{"compound": "hydroxylated monoclinic HfO2(-111), with 2.3 terminal OH and 2.3 bridging OH per nm²", "system": "reaction O-H* + MoO2Cl2 → O-MoO2Cl* + HCl at a full inhibitor layer of (dimethylamino)trimethylsilane (bound by SiMe3(NMe2) + H* → SiC3H9* + C2H7N; 3.1 per nm²), 1.31 nm² cell, gas at 10 Pa", "method": "transition-state theory on r2SCAN+rVV10", "remark": "not checked against measurements; from a constrained structure, not a true saddle; the products lie above the transition state; with estimated vibrations", "log10 of the net rate per site in s⁻¹, ignoring competing reactions (250 °C)": -10.4, "log10 of the net rate per site in s⁻¹, ignoring competing reactions (400 °C)": -7.7, "log10 of the net rate per site in s⁻¹, ignoring competing reactions (550 °C)": -6.1}
{"compound": "pristine Mo(110)", "system": "reaction C4H10O3P* + H2 → BuPO3H2 + H* at a full inhibitor layer of butylphosphonic acid (bound by BuPO3H2 → PC4H10O3* + ½ H2; 5.9 per nm²), A = 1.54 nm², P = 10 Pa", "method": "transition-state theory on rev-vdW-DF2//r2SCAN+rVV10", "remark": "r2SCAN+rVV10 missed its lab check on layers' densities and losses; a higher saddle may lie on the way; a lower path may exist; other bonds change too", "log10 of the reaction probability per collision (250 °C)": -13.4}
{"compound": "a-SiO2 with an OH site density of 4.1 sites/nm²", "system": "reaction Ir(MeCp)(chd) → Ir(MeCp)* + chd (Ir(MeCp)(chd) = (1,3-cyclohexadiene)(methylcyclopentadienyl)iridium), A = 1.45 nm², P = 10 Pa", "method": "transition-state theory on ωB97M-V//r2SCAN+rVV10", "remark": "r2SCAN+rVV10 missed its lab check on sticking probabilities; one patch of a glass that a learned potential made; the products lie above the transition state; the slab has a lower form; with estimated vibrations", "log10 of the rate constant of the reaction from the adsorbed state in s⁻¹ (250 °C)": -9.4}
{"compound": "pristine Cu(111)", "system": "reaction Hf(MeCp)2Me2 → C14H19Hf* + H* (by C-H scission; Hf(MeCp)2Me2 = dimethylbis(methylcyclopentadienyl)hafnium) at a full inhibitor layer of butanethiol (bound by BuSH → C4H9S* + ½ H2; 6.1 per nm²), A = 1.48 nm², P = 10 Pa", "method": "transition-state theory on r2SCAN+rVV10", "remark": "not checked against measurements; a surface atom is drawn up, over an unknown barrier; from a constrained structure, not a true saddle; the final products' energy is unknown; with estimated vibrations", "log10 of the net rate per site in s⁻¹, ignoring competing reactions (150 °C)": -43.5, "log10 of the net rate per site in s⁻¹, ignoring competing reactions (250 °C)": -35.3, "log10 of the net rate per site in s⁻¹, ignoring competing reactions (350 °C)": -29.7}
{"compound": "clean TiN(100) surface", "system": "reaction MoCl5 → MoCl4* + Cl* at a full inhibitor layer of phenol (bound by phenol → C6H5O* + ½ H2; 5.6 per nm²), 1.78 nm² periodic slab model", "method": "r2SCAN+rVV10", "remark": "not checked against measurements; the top may be a constrained point on the way into the layer", "transition-state energy (relative to the separated reactants) [eV]": 3.46, "shift of the transition-state energy by the inhibitor (inhibited less uninhibited surface, each at its best site) [eV]": 9.08}
{"compound": "pristine Ru(10-10)", "system": "inhibitor layer of butanethiol (bound by BuSH → C4H9S* + ½ H2), 0.92 nm² periodic slab model", "method": "RPBE//r2SCAN+rVV10", "remark": "r2SCAN+rVV10 missed its lab check on layers' densities and losses; its electronic state is in doubt", "saturation coverage (until sites run out or further molecules gain over 2.0 eV less than the first) [molecules per nm²]": 4.4}
{"compound": "amorphous Al2O3 with 7.2 OH per nm², carrying the product of O-H* + Ru(EtCp)(NC4H4) → O-Ru(EtCp)* + pyrrole", "system": "reaction Ru(EtCp)* + H2 → RuH(EtCp)* + H* (with that H on an atom that held the fragment), 1.11 nm² cell", "method": "r2SCAN+rVV10", "remark": "one patch of a glass that a learned potential made; the precursor's own reaction is doubtful; the reference surface relaxed to a lower form; the slab has a lower form", "H-O distance at the transition state (a bond that the reaction forms) [Å]": 1.28, "Ru-H distance at the transition state (a bond that the reaction forms) [Å]": 1.73, "H-H distance at the transition state (a bond that the reaction breaks) [Å]": 1.02, "lower bound on the transition state's imaginary frequency [cm-1]": 640, "zero-point correction to the transition-state energy (relative to the separated reactants) [eV]": 0.09}
{"compound": "pristine W(110)", "system": "reaction MoOCl4 → MoOCl3* + Cl* at a full inhibitor layer of aniline (bound by aniline → C6H6N* + ½ H2; 2.7 per nm²), less one molecule per cell,, 1.48 nm² periodic slab model", "method": "rev-vdW-DF2//r2SCAN+rVV10", "remark": "not checked against measurements", "reaction energy (from the separated reactants to the adsorbed products) [eV]": -5.45}
{"compound": "disordered RuO2 layer on Ru(0001), with 3.8 OH per nm² (a model of ruthenium's native oxide)", "system": "reaction O-H* + Hf(NEtMe)4 → O-Hf(NEtMe)3* + HNEtMe (Hf(NEtMe)4 = tetrakis(ethylmethylamido)hafnium), 1.57 nm² cell", "method": "optB88-vdW//r2SCAN+rVV10", "remark": "not checked against measurements; its electronic state is in doubt; one patch of a glass that a learned potential made", "reaction energy (from the separated reactants to the adsorbed products) [eV]": -3.20, "reaction energy (from the separated reactants to the separated products) [eV]": -1.71, "reaction energy (from the separated reactants to the separated products, with the surface annealed) [eV]": -2.09, "desorption energy of the gaseous product [eV]": 1.49}
{"compound": "native oxide of molybdenum, modeled as amorphous MoO3 with 4.1 OH per nm²", "system": "reaction O-H* + Ru(EtCp)2 → O-Ru(EtCp)* + EtCpH (Ru(EtCp)2 = bis(ethylcyclopentadienyl)ruthenium) at a full inhibitor layer of butylphosphonic acid (bound by BuPO3H2 + OH* → PC4H10O3* + H2O; 3.4 per nm²), less one molecule per cell,, 1.46 nm² periodic slab model", "method": "r2SCAN+rVV10", "remark": "not checked against measurements; a spectator ligand has slipped on or left its metal; a structure isn't fully relaxed; one patch of a glass that a learned potential made; the reference layer relaxed to a lower form", "reaction energy (from the separated reactants to the adsorbed products) [eV]": 1.22}
{"compound": "4H-SiC(0001), with one OH on each top Si atom", "system": "1.80 nm² cell", "method": "r2SCAN+rVV10", "remark": "on the hexagonally stacked one of this polytype's two terraces", "highest occupied level of the slab (relative to vacuum) [eV]": -5.77, "lowest unoccupied level of the slab (relative to vacuum) [eV]": -2.99}
{"compound": "NH2/H-terminated Si(100)-(2×1) (one of each per dimer, all NH2 on the same side of the dimer row)", "system": "reaction N-H* + RuCp2 → N-Ru(C5H5)* + CpH (RuCp2 = bis(cyclopentadienyl)ruthenium), 1.18 nm² periodic slab model", "method": "optB88-vdW//r2SCAN+rVV10", "remark": "r2SCAN+rVV10 missed its lab check on barriers; a higher saddle may lie on the way", "activation barrier (from the adsorbed state) [eV]": 2.15, "transition-state energy (relative to the separated reactants) [eV]": 1.38}
{"compound": "dimerized (100) face of Si0.5Ge0.5 (2×1 reconstruction, every dimer atom singly H-terminated)", "system": "reaction Si-H* + MoCl5 → Si-Cl* + MoHCl4, 1.22 nm² periodic slab model", "method": "HSE06-D3(BJ)//r2SCAN+rVV10", "remark": "r2SCAN+rVV10 missed its lab check on barriers; one random arrangement of the alloy; the saddle may be that of another motion", "activation barrier (from the adsorbed state) [eV]": 0.62, "transition-state energy (relative to the separated reactants) [eV]": -0.45}